Computed values

| compound | space group | system | theory | remark | result |
|---|---|---|---|---|---|
| Li₂AgBiCl₆ | R3 | - | r2SCAN | - | a 6.673 Å; lattice parameter c 18.06 Å |
| Ga₂TaSbO₈ | Cmmm | neutral O vacancy (V_O) (next to 2 Ga and 1 Ta), supercell size: 24 atoms, reference: pure elements | r2SCAN | - | defect formation energy 5.78 eV |
| beta-SbO2 | C2/c | (001) surface, 9.1 Å film | GAM | - | specific surface energy 0.86 J/m2 |
| Yb₅Ag₃ | Fmmm | neutral N interstitial (Nᵢ), 32-atom host supercell, Yb-rich regime | PBEsol | doubtful | defect formation energy -2.33 eV |
| SrPdF₆ (11-20) surface | R-3m | 3.6 Å thin film | r2SCAN+rVV10 | - | specific surface energy 0.38 J/m2 |
| Li₂MgCl₄ | Cmmm | Ca-for-Mg substitution (Ca_Mg), sublattice concentration 1/4 | r2SCAN | - | a 7.261 Å; unit-cell parameter b 10.40 Å; lattice parameter c 3.676 Å; avg. dopant–NN distance (6 neighbors) 2.679 Å; volume change per atom 3.074 % |
| Sr₅Au₂Ga | Fmmm | Hg-for-Ga substitution (Hg_Ga), sublattice concentration 1/4 | MACE-MPA-0 (machine-learned potential) | - | substitutional energy -0.38 eV |
| Sr₂Mg₂Zn₃AuGa₄ | Cm | - | MACE-MPA-0 (machine-learned potential) | - | transverse acoustic velocity v_T in polycrystalline form 2.156 km s⁻¹; Debye temperature derived from elastic moduli 256.9 K |
| Hf₂TiIrO₈ | Cmm2 | - | PBEsol | doubtful | min. optical phonon freq. at Γ (imag. as negative) 91.67 cm-1 |
| SrAl2S4 | Cccm | Sn substituting for Al, 1 in 12 | r2SCAN | - | a 6.028 Å; unit-cell parameter b 10.57 Å; lattice parameter c 10.59 Å; avg. dopant–NN distance (4 neighbors) 2.544 Å; volume change per atom 1.722 % |
| TaAl6 | - | (101) film, about 8 Å thick ({771} on the underlying cubic axes), with In for the outermost Al | HSEsol | - | calculated band gap 0.00 eV |
| chalcopyrite CuInTe₂ | - | W-for-In substitution (W_In), doped with 25% tungsten | r2SCAN | - | a 6.197 Å; lattice parameter c 12.35 Å; avg. dopant–NN distance (4 neighbors) 2.637 Å; volume change per atom -2.201 % |
| Zr₆Ru₂Li₃Zn | I4mm | - | r2SCAN+SOC | - | cell volume per atom 18.2 A^3/atom |
| HfZrSbAs | P-6m2 | - | rev-vdW-DF2 | doubtful: it includes the strain energy of another functional's geometry | formation enthalpy -0.90 eV/atom |
| Cs₂SrMnBr₆ (10-10) surface | P-3m1 | 6.7 Å thin film | WC | doubtful: it includes the strain energy of another functional's geometry | specific surface energy 0.08 J/m2 |
| Y₂ZrP₃ | I4/mmm | neutral interstitial Zr (Zrᵢ), supercell of 30 atoms | r2SCAN | doubtful: the average over energy may be far from the value at the Fermi level itself, and can even change the other way | density of states N(E) averaged over approximately E_F ± 0.4 eV 0.297 states/eV per atom |
| 6H-BaRuO₃ | - | Mn-for-Ru substitution (Mn_Ru) (site 2 of 2), sublattice concentration 1/6 | r2SCAN | doubtful: the cells may be in different spin or electronic states, so their differences needn't come from the stated change | substitutional energy -3.76 eV |
| Pd₈AuSn₂ (110) surface | C2/m | 7.8 Å thin film | HSEsol | - | calculated band gap 0.00 eV |
| LaIr2Ga2 | I4/mmm | neutral Ga vacancy, 25-atom cell | PBEsol | - | density of states N(E) averaged over approximately E_F ± 0.4 eV 0.573 states/eV per atom |
| Sr2Mg3GaSn4 | P-4m2 | neutral B interstitial, 30-atom cell | HISS | - | density of states N(E) averaged over approximately E_F ± 0.4 eV 0.214 states/eV per atom |
| TiCrN₂ | P-3m1 | In-for-Cr substitution (In_Cr) (site 2 of 2), sublattice concentration 1/12 | HSE06 | not the ground state | substitutional energy 2.74 eV |
| RuIr₃ (0001) surface | P6₃/mmc | 10.9 Å thin film | LDA | - | work function Φ 5.82 eV |
| ordered Hg₀.₂Zn₀.₈Te | I-4m2 | - | PET-MAD-S 1.6+D3(BJ) (machine-learned potential) | - | formation enthalpy -0.49 eV/atom |
| Hf₂N (10-10) surface | P-3m1 | 11.1 Å thin film | r2SCAN+SOC | - | work function Φ 3.69 eV |
| ordered Ga₀.₈Al₀.₂Sb (100) surface | I-4 | 19.4 Å thin film | r2SCAN | - | ionization energy 4.93 eV |
| CdZn₂P₂ | C2/m | - | PBEsol | - | calculated band gap 0.00 eV |
| Ag₂PdSnF₈ (110) surface | P-1 | 11.2 Å thin film | HSE06 | - | calculated minimum direct energy gap 2.897 eV |
| chalcopyrite CuBSe₂ | - | Sn-for-Cu substitution (Sn_Cu), sublattice concentration 1/8 | r2SCAN | - | substitutional energy 3.67 eV |
| BaPt₄Si₄ | I4/m | - | PBEsol | - | density of states N(E) averaged over approximately E_F ± 0.2 eV 0.286 states/eV per atom; polycrystalline shear modulus in the Voigt-Reuss-Hill approximation 50.69 GPa; aggregate Young's modulus Y (VRH) 135.4 GPa; C11 189.5 GPa; C12 110.8 GPa; C13 86.08 GPa |
| K₂NaRhH₆ | P-3m1 | Ca-for-K substitution (Ca_K), sublattice concentration 1/12 | r2SCAN | doubtful | net spin magnetisation per cell 0.333 μB; largest single-site spin moment (m_max) 0.028 μB |
| Ruddlesden-Popper Ba2SnO4 | I4/mmm | Y substituting for Ba, 1 in 10 | PET-OMat-S (machine-learned potential) | - | substitutional energy -0.45 eV |
| Pb3S2Te | C2/c | (010) surface, 13.0 Å film | HSE06 | - | electron affinity (EA) 3.56 eV |